Q: What does MACE-MPA-0 (machine-learned potential) give for tetragonal Ba2ZrPbO6 (space group P4/mmm)?
A: The lowest optical phonon at the zone centre (negative if imaginary) is 62.80 cm⁻¹.

Task: estimate the PBEsol result for rhombohedral MoNi4 (space group R-3m).
Answer: lowest optical phonon at the zone centre (negative if imaginary) 85.16 cm⁻¹

Task: estimate the LDA result for orthorhombic UCr2 (space group Imma).
Answer: lowest optical phonon at the zone centre (negative if imaginary) 95.59 cm⁻¹

Q: What does PET-OMat-S (machine-learned potential) give for Pd4Ge (space group P-1)?
A: The lowest optical phonon at the zone centre (negative if imaginary) is 65.80 cm⁻¹.

Q: What does LDA give for trigonal AgNa2Cl3 (space group P-3m1)?
A: The lowest optical phonon at the zone centre (negative if imaginary) is 80.75 cm⁻¹.

Task: estimate the PBEsol result for orthorhombic La2WO6 (space group Pmn2_1) ((001) in-plane biaxial strain of -0.75%).
Answer: lowest optical phonon at the zone centre (negative if imaginary) 41.38 cm⁻¹, mean electronic relative permittivity 4.728 and long-wavelength refractive index (mean over directions) 2.174

Task: estimate the EAM (force field) result for Mo2W5 (space group R-3m).
Answer: lowest optical phonon at the zone centre (negative if imaginary) 139.6 cm⁻¹

Q: What does MACE-MPA-0 (machine-learned potential) give for PbBi3O7 (space group C2221)?
A: The lowest optical phonon at the zone centre (negative if imaginary) is -59.86 cm⁻¹.